formula & symmetry & functional & CIELAB lightness L* & CIELAB red-green coordinate a* & CIELAB b* (+ yellow, − blue) & CIELAB chroma C* \\
\hline
Pd$_{15}$CuIn$_4$ intermetallic & No. 123 & r2SCAN meta-GGA & 84 & -4 & 5 & 7 \\
Ag$_8$Ga$_6$Sn intermetallic & No. 148 & r2SCAN meta-GGA & 91 & 0.00 & 2 & 2 \\
Sc$_3$In$_2$Se$_6$ (scandium indium selenide) & No. 12 & r²SCAN+rVV10 & 64 & 0.00 & -8 & 8 \\
AsP & No. 156 & r²SCAN+rVV10 & 65 & 1 & -2 & 3 \\
Mn$_2$Co$_2$RhPtAl$_2$ & No. 115 & r2SCAN meta-GGA & 75 & -4 & 0.00 & 4 \\
SrPd$_4$P$_2$ (strontium palladium phosphide) & No. 65 & r2SCAN meta-GGA & 76 & 1 & 6 & 6 \\
UBa2Se2S2 & I4/mmm, #139 & r²SCAN+rVV10 & 54 & 0.00 & -5 & 5 \\
Sr$_4$Mg$_3$Pd$_2$ intermetallic & No. 12 & r2SCAN meta-GGA & 84 & -3 & 13 & 13 \\
TaNb2B2 & P4/mbm & r2SCAN meta-GGA & 78 & -1 & 2 & 2 \\
CoGa4Al & I4/mcm & r2SCAN meta-GGA & 83 & -1 & 1 & 1 \\
Pt$_2$Ge (platinum germanide) & No. 139 & r2SCAN meta-GGA & 82 & 0.00 & 7 & 7 \\
La2MgPd3P4 & P-4m2 & r2SCAN meta-GGA & 71 & -1 & -1 & 2 \\
Ru$_2$RhAl$_3$ intermetallic & No. 65 & r2SCAN meta-GGA & 65 & 2 & -6 & 7 \\
Mg$_2$Ni$_3$Sn$_2$ intermetallic & No. 160 & r2SCAN meta-GGA & 69 & 10 & 3 & 11 \\
Sc3MgGa2 & P-3m1 & r2SCAN meta-GGA & 80 & 0.00 & 1 & 1 \\
Sr$_2$NiGe$_3$ (strontium nickel germanide) & No. 25 & r2SCAN meta-GGA & 71 & 3 & -1 & 3 \\
LaEuCoH$_6$ (lanthanum europium cobalt hydride) & No. 216 & r2SCAN meta-GGA & 58 & -4 & 11 & 12 \\
LaMgZn$_{11}$ intermetallic & No. 12 & r2SCAN meta-GGA & 89 & -2 & 2 & 2 \\
hexagonal BaVSe$_3$ & - & r2SCAN meta-GGA & 58 & -5 & -4 & 6 \\
Ba$_2$Mg$_4$InSn$_3$ intermetallic & No. 115 & r2SCAN meta-GGA & 75 & -4 & -6 & 7 \\
CuNiAsS$_2$ & No. 36 & r2SCAN meta-GGA & 73 & 3 & 1 & 3 \\
Mg$_2$In intermetallic & No. 71 & r2SCAN meta-GGA & 94 & -1 & -1 & 1 \\
LaRhPdSnSb & No. 129 & r2SCAN meta-GGA & 70 & 1 & 3 & 3 \\
YAl$_8$ intermetallic & No. 139 & r2SCAN meta-GGA & 91 & 0.00 & -1 & 1 \\